Computed values

When a Ga atom (bonded to 4 O; 3.91 Å from the defect) at an O vacancy holding two H (charge +2; as one H on metal and a hydroxyl; the missing O was bonded to 4 In; nearest metals In at 2.0 Å, In at 2.3 Å, In at 2.4 Å, In at 2.7 Å and In at 3.6 Å) in a-InGaZnO (In:Ga:Zn = 2:1:1) is calculated with LAK on r2SCAN geometries (remark: such values missed their lab check; a learned potential made the glass), the ⁷¹Ga quadrupole coupling constant (C_Q) is 21.2 MHz.